Calculated properties

Q: What does rev-vdW-DF2 give for the band of the Mo-O stretch of O bonded to Al and Mo (one mode per cell) at the reacting site after the step MoO2Cl2 → MoOCl2* + O* on clean (111) surface of aluminum (in-plane cell area of 1.1 nm²) (remark: the product may have lower forms)?
A: The mean length of the stretching bonds is 1.842 Å.

Task: estimate the ωB97X-D3(BJ) result for the initial complex formed between Ti(OH)₂F₂ and H₂O in the gas phase before protolytic cleavage to Ti(OH)₃F and HF (singlet state).
Answer: Ti-F distance (bond that the reaction breaks) 1.79 Å, Ti-F Mayer bond order (bond that the reaction breaks) 0.88, H-O distance (bond that the reaction breaks) 0.97 Å, H-O Mayer bond order (bond that the reaction breaks) 0.96, Ti-O distance (bond that the reaction forms) 2.36 Å and Ti-O Mayer bond order (bond that the reaction forms) 0.30

Q: What does G0W0 from r2SCAN + r2SCAN+rVV10 relaxation energies give for Sc on Mo's site in 3R-MoS2 (R3m) (remark: less sure for a partly filled d or f shell; a charge may not be stable; an unsure finite-size correction; not converged with the cell's size; not checked against measurements)?
A: The transition level above valence band (-2/-3) is 1.40 eV.

Q: What does DFT-r2SCAN give for an O atom (bonded to 2 In, 1 Ga and 1 Zn; 2.82 Å from the defect) at an O vacancy holding one H (charge -1; as H on metal; the missing O was bonded to 2 In and 2 Zn; nearest metals Zn at 1.7 Å, Zn at 1.9 Å, In at 2.4 Å, Zn at 2.5 Å and Ga at 3.2 Å) in amorphous phase of In-Ga-Zn-O with 3:1:1 cation stoichiometry (remark: such values missed their lab check; a learned potential made the glass; it may ionize in a larger cell; metals trap two of the electrons, and in HSE06 such forms are almost never as stable as charge +1; includes a lasting rearrangement of the glass)?
A: The quadrupole coupling C_Q of ¹⁷O is -2.60 MHz and the field-gradient asymmetry η is 0.35.

Q: What does HSE06 ΔSCF give for an O atom (bonded to 3 Hf at 2.03 to 2.07 Å; 2.4 Å from the defect's centre; 1.9 Å into the amorphous HfO2 from the interface) at an O vacancy (charge 0; 1.8 Å into the amorphous HfO2 from the interface) in a stack of a-HfO₂-coated a-InGaZnO₄ (remark: atoms' shifts narrowly missed their lab check; one small model of the interface; this charge may be bound only by the small cell)?
A: The core-level O 1s binding-energy shift (relative to the mean line inside the amorphous HfO2 without the defect) is 0.11 eV.

Q: What does ωB97X-V give for the product complex for the gas-phase ligand-exchange reaction MoH₂Cl₃ + AlH₃ → MoH₃Cl₂ + AlH₂Cl (multiplicity: doublet)?
A: The total Hirshfeld charge on the first reactant's atoms is -0.09 e and the net spin population on the first reactant's atoms is 0.97.

Task: estimate the r2SCAN+rVV10 result for tetragonal (P42/nmc) HfO2 with La on 3.12% of the cation sites and P on 3.12% of the cation sites (stress-free, one quasi-random Hf30LaPO64 cell) (remark: the tetragonal cell is distorted, and is tetragonal only on average).
Answer: effective coordination number of O 3.1 and mean bond length of O 2.098 Å

Task: estimate the RPBE//rev-vdW-DF2 result for dissociation of adsorbed MoOCl₃ into MoCl₃* and O* on Si-terminated Mo₅Si₃(110) (remark: the barrier may be far too high, as the path may not begin at the reactant's lowest pose).
Answer: energy of the transition state relative to the gas-phase reactant -0.92 eV